1. monoclinic Ta3Sm2NdO12 [P2/c]: r²SCAN volume 13.0 Å³/atom
2. tetragonal PtMnI4 [P42/mcm]: r2SCAN+U+rVV10 (remark: the magnetic order is undecided) net spin moment 0.00 μB per atom
3. Pd2Se3 [P21/m], no spin: r2SCAN+rVV10 density 6.30 g/cc, atomization energy per atom 3.69 eV/atom
4. rhombohedral HfCoO3 [R-3]: r2SCAN+U compression modulus 175 GPa